Calculated properties

PBEsol+SOC run on tetragonal MnCo₂Al in P4/mmm, No. 123 (remark: doubtful: it includes the strain energy of another functional's geometry) finished: total energy with respect to the Fm-3m-ordered phase = 30.93 meV per atom